Computed values

Compound, Symmetry, System, Method, Remark, Result
K2PdO2, Immm, -, r²SCAN+rVV10, -, volume 15.8 Å³ per atom
"(Li, Ge) co-doped SnS–10% SnSe (10^18.55 cm⁻³ Li, 10^20.7 cm⁻³ Ge) annealed at 400 °C after growth at 400 °C in 10^−1.5 bar of hydrogen at anion share 1", -, -, r²SCAN, "hydrogen from H2 or its compound with the anion, whichever gives it the lower chemical potential", log10 of the holes per cm³ 19.79; log10 of the solubility per cm³ 20.02; supersaturation -0.0342 eV
VW6Mo2As, P4/nmm, -, r2SCAN meta-GGA, -, energy of formation -0.09 eV per atom
Na3MoO4Br, P4/nmm, "element: Na, temperature: 600, vacancies: 2", "PET-MAD corrected by r²SCAN+U, by classical dynamics", -, "log10 of Na's tracer diffusion coefficient (or its upper limit) at 600 K with 2% of its sites empty, in dynamics under a potential corrected by DFT -6.34 cm²/s; log ionic conductivity of Na (or its upper limit) at 600 K with 2% of its sites empty -1.34 log₁₀ of S/cm"